At the r²SCAN ΔSCF on r²SCAN+rVV10 geometries level, a surface Rh atom (bonded to 9 Rh, and to Ti of the adsorbate; level with the adsorbate-free surface's top heavy atom; one of 2 alike) beside the adsorbed product of the step TiCl3* → TiCl2* + Cl* (earlier: TiCl4 dissociates at its bond to Cl) on uncovered (111) face of rhodium (adsorption density 1.01 nm⁻²) (remark: its lab check passed, but had no case like this; the product may have lower forms) shows an EB(Rh 3d5/2) (EF = 0, calibrated to one experimental line) of 307.04 eV, an EB(Rh 3d5/2) − EB(substrate Rh 3d5/2) of -0.18 eV, a Rh 3d5/2 BE shift from the substrate line (initial-state part only) of -0.48 eV and a screening component of the substrate-referenced rhodium 3d5/2 binding-energy shift of 0.30 eV.